| Compound | Symmetry | System | Method | Remark | Overall reaction energy per atom removed [eV] |
|---|---|---|---|---|---|
| bulk Ga2O3 | C2/m | etch reaction 1/2 Ga2O3(s) + 3 HCl(g) + THF(g) → GaCl3(THF)(g) + 1.5 H2O(g) | r2SCAN+rVV10 | - | -1.24 |
| CuBr(110) slab | - | reaction Cu* + Br* + pyridine(g) → Cu vacancy + CuBr(py)(g) (py = pyridine) at a top Cu atom (originally bonded to 3 Br), 1.78 nm² cell | ωB97M-V//r2SCAN+rVV10 | not checked against measurements; the whole slab distorted, so it may not be the real surface | 1.03 |
| LaCl3(10-10) slab | - | reaction La* + 3 Cl* + 2 PEt3(g) → La vacancy + LaCl3(PEt3)2(g) at a top La atom (originally bonded to 8 Cl), 1.96 nm² cell | ωB97M-V//r2SCAN+rVV10 | not checked against measurements | 3.04 |
| amorphous-phase GaF3 | - | reaction Ga* + 3 F* + C2H6(g) → Ga vacancy + GaF2(C2H5)(g) + HF(g) at a top Ga atom (originally bonded to 5 F), 1.39 nm² cell | rev-vdW-DF2//r2SCAN+rVV10 | r2SCAN+rVV10 missed its lab check on which materials etch; one site of one small amorphous model | 2.95 |
| F-covered monoclinic HfO2(-111), 18.3 F atoms/nm² | - | reaction Hf* + 4 F* + Zn(C2H5)2(g) → Hf vacancy + HfF3(C2H5)(g) + ZnF(C2H5)(g) at a top Hf atom (originally bonded to 6 F; already out on the surface, 6.3 Å from its lattice site), in a rebuilt form of the surface, 1.31 nm² cell | HSE06-D3(BJ)//r2SCAN+rVV10 | r2SCAN+rVV10 missed its lab check on which materials etch; the surface has many rebuilt forms, and lower ones may exist; the surface is metastable, as it has a lower form | 3.48 |
| YF3(010) + 1 YF3 unit | - | reaction Y* + 3 F* + 2 Hhfac(g) → YF(hfac)2(g) + 2 HF(g) at the added Y atom (originally bonded to 6 F), 1.66 nm² cell | rev-vdW-DF2//r2SCAN+rVV10 | r2SCAN+rVV10 missed its lab check on which materials etch | 1.79 |
| fluorinated rutile SnO2 (110) facet with 9.3 × 10¹⁴ F atoms/cm² | - | reaction Sn* + 4 F* + 3 HNMe2(g) → Sn vacancy + SnF(NMe2)3(g) + 3 HF(g) at a top Sn atom (originally bonded to 5 O and 1 F), 1.29 nm² cell | rev-vdW-DF2//r2SCAN+rVV10 | r2SCAN+rVV10 missed its lab check on which materials etch; sensitive to the slab's thickness | 6.06 |
| SnF4(001) | - | reaction Sn* + 4 F* + 2 H(Me2amd)(g) → Sn vacancy + SnF2(Me2amd)2(g) + 2 HF(g) (Me2amd = N,N'-dimethylacetamidinate) at a top Sn atom (originally bonded to 6 F), 1.65 nm² cell | r2SCAN+rVV10 | this method missed its lab check on which materials etch | 3.81 |